According to DFT-r2SCAN, the fcc Cu Σ7(321)[1̄11] symmetric tilt GB with Mg solute (substituting for Cu, 1.05 solute atoms per nm²) has a d_min(Mg-Cu) of 2.57 Å, a Bader charge on the magnesium solute of 1.60 e and a solute-induced expansion normal to the boundary (relative to the clean boundary) of 0.05 Å.
At the DFT-HSE06 level, Ta migration by the interstitial mechanism in rutile GeO2 (P42/mnm) (path: the lowest for long-range travel along one line, charge +3) (remark: not checked against measurements) shows a migration energy of 3.02 eV.
According to DFT-r2SCAN, an O atom (bonded to 2 In and 1 Zn; 3.42 Å from the defect) at interstitial H (charge -1; as a hydroxyl; nearest metals Zn at 2.6 Å, In at 2.9 Å, In at 2.9 Å, Ga at 3.0 Å and In at 3.1 Å) in amorphous mixed oxide of indium, gallium and zinc in the atomic proportions 3:1:1 (remark: such values missed their lab check; a learned potential made the glass; it may ionize in a larger cell; metals trap two of the electrons, and in HSE06 such forms are almost never as stable as charge +1) has a ¹⁷O quadrupolar coupling constant C_Q of 5.63 MHz and a ηQ of 0.34.
According to DD-r2SCAN, Zr on Ga's site next to a vacancy of O in beta-Ga2O3 (C2/m) (on the Ga site with 6 O neighbours at a mean 2.00 Å and the O site with 3 Ga neighbours at a mean 1.87 Å, net spin 0 μB at charge +1 and 1 μB at charge 0) (remark: the pair isn't bound at some charges; the host also self-traps holes; such values missed their lab check) has a vertical emission energy for radiative capture of a hole by the defect in charge state 0 of 3.50 eV.